First-principles data

Compound, Space group, System, Theory, Remark, Result
cubic perovskite RbPbCl3, Pm-3m, holes in the valence band, r²SCAN + SOC, -, thermopower at 600 K for a doping level of 1e+18 cm⁻³ 360 uV/K; thermopower at 600 K for a doping level of 1e+19 cm⁻³ 177 uV/K; thermopower at 600 K for a doping level of 1e+20 cm⁻³ 62 uV/K
Sc5As4S, Immm, -, r2SCAN meta-GGA, -, intrinsic resistivity at 300 K 18.0 μΩ·cm
Rb2Si4O9, P63/m, at 600 K, r2SCAN meta-GGA, -, 50% thermal conductivity accumulation frequency 89 cm⁻¹; 90% thermal conductivity accumulation frequency 460 cm⁻¹
ScCrS3, R-3, at 600 K, r2SCAN meta-GGA, -, size of cubic forces relative to harmonic forces in per cent for classical thermal motion 24; percent 4-phonon contribution to τ⁻¹ of heat-carrying phonons 8; percentage of κ_lat carried by phonon coherences 8
Be2SnSiP4, I-4, at a temperature of 600 K, r2SCAN meta-GGA, -, lattice heat conductivity 18 W m⁻¹ K⁻¹; κL (isotopically pure) 19 W m⁻¹ K⁻¹; κL at 100 nm grain size 7.5 W m⁻¹ K⁻¹; thermal diffusivity due to phonons 8.6 mm²/s; heat capacity at constant volume (Cv) 2.13 MJ/(m³ K); specific-heat-weighted anharmonic phonon linewidth in percent of frequency 0.91
Pd2PtAg, Cmmm, -, r2SCAN meta-GGA, -, intrinsic resistivity at 300 K 8.6 μΩ·cm
U2SiO8·2H2O, Fddd, -, r2SCAN meta-GGA, -, wavenumber of the highest-lying longitudinal polar phonon 3680 cm⁻¹
MgGe2O5, C2/c, -, r2SCAN meta-GGA, -, energy above the convex hull 90 meV atom⁻¹; cohesive energy 5.02 eV atom⁻¹; crystallographic density Dx 4.90 g/cm^3
La3NbO7, C2221, -, r2SCAN meta-GGA, -, powder SHG coefficient 0.02 pm/V; largest nonlinear optical coefficient d with fundamental and second harmonic polarised in the same direction 0.03 pm/V; Miller δ 0.001 pm/V
K3Ba2US6, C2/m, -, r²SCAN+rVV10, -, square root of the a-axis mean-square displacement of U at 298 K 0.083 Å; root-mean-square displacement of uranium atoms along b at 298 K 0.082 Å; root-mean-square displacement of uranium along the c axis at 298 K 0.094 Å; square root of the a-axis mean-square displacement of S at 298 K 0.108 Å; root-mean-square displacement of sulfur atoms along b at 298 K 0.108 Å; root-mean-square displacement of sulfur along the c axis at 298 K 0.112 Å
BaAg2SnS4, I222, holes, HSE06 + SOC, -, thermopower at 600 K for a doping level of 1e+18 cm⁻³ 489 uV/K; thermopower at 600 K for a doping level of 1e+19 cm⁻³ 294 uV/K; thermopower at 600 K for a doping level of 1e+20 cm⁻³ 122 uV/K
CuInSe2, I-42m, -, r2SCAN meta-GGA, signs depend on the cell's orientation, NLO coefficient d14 -28.7 pm/V